| Formula | Symmetry | Case | Functional | Result |
|---|---|---|---|---|
| Mg3SSeTe | Imm2 | - | DFT-PBEsol | softest optical mode frequency at q = 0 (negative if unstable) 54.20 cm⁻¹; mean clamped-ion dielectric constant 4.940; n$_∞$ (orientational average) 2.223 |
| Sc$_4$Se$_3$S | Pm$\bar{3}$m, no. 221 | - | DFT-PBE | softest optical mode frequency at q = 0 (negative if unstable) 53.35 cm⁻¹ |
| IrRhAl | P3m1, no. 156 | - | MACE-MPA-0 (machine-learned potential) | softest optical mode frequency at q = 0 (negative if unstable) 73.56 cm⁻¹ |
| La3Sn | Pm-3m | - | DFT-PBEsol | softest optical mode frequency at q = 0 (negative if unstable) 78.51 cm⁻¹ |
| GaAl$_2$Sb$_3$ | P3m1, no. 156 | - | PET-MAD-S 1.6 (machine-learned potential) | softest optical mode frequency at q = 0 (negative if unstable) 43.09 cm⁻¹ |
| InGaTe$_2$ | R3m, no. 160 | - | DFT (LDA) | softest optical mode frequency at q = 0 (negative if unstable) 38.25 cm⁻¹ |
| thortveitite-type In$_2$Si$_2$O$_7$ | - | at 6 GPa | DFT-PBEsol | softest optical mode frequency at q = 0 (negative if unstable) 108.8 cm⁻¹; mean clamped-ion dielectric constant 3.431 |
| Ruddlesden-Popper Ba$_2$SnO$_4$ | - | -2.4% biaxial strain in the (001) plane | CHGNet 0.3.0+D3(BJ) (machine-learned potential) | softest optical mode frequency at q = 0 (negative if unstable) 65.80 cm⁻¹ |